## Hf4Pt2In5 (#10)
AM05 results
DOS within ~0.4 eV of E_F: 0.494 states/eV per atom

## Zr4In2AlGa (Cmmm), -2% biaxial strain in the (001) plane
r2SCAN+D3(BJ) results
remark: doubtful: the average over energy may be far from the value at the Fermi level itself, and can even change the other way
DOS within ~0.4 eV of E_F: 0.599 states/eV per atom

## W2O5 (#15), under biaxial strain of -2% in the (001) plane
r2SCAN+SOC results
DOS within ~0.4 eV of E_F: 0.326 states/eV per atom

## Mn4Pd8MgInBi2 (#12)
r2SCAN meta-GGA results
DOS within ~0.4 eV of E_F: 0.360 states/eV per atom
spin polarisation near the Fermi level: -12.05 %
maximum local spin moment: 4.344 μB